Simulation summary

formula; system; functional; remark; lower limit of log10 of the uptake-rate ratio Mo(110)/Si₃N₄ at 400 °C; upper bound for the uptake rate on Mo(110) relative to that on Si₃N₄, as log10, at 400 °C
bare Mo(110) versus amorphous Si₃N₄ with 4.3 NH₂ and 4.3 NH per nm²; "initial uptake of MoCl5 after the inhibitor aniline (100 Pa; a full layer wherever it stays), precursor at 10 Pa"; transition-state theory on optB88-vdW//r²SCAN+rVV10 (no better than guessing on published processes); "r2SCAN+rVV10 missed its lab check on sticking probabilities; first steps on ideal surfaces, not a film's selectivity; one patch of a glass that a learned potential made; the limits are for a further step that takes 1 s or no time; the slab has a lower form; this approach missed its lab check on selectivity; uptake on Si3N4 may be too high"; -1.4; 0.0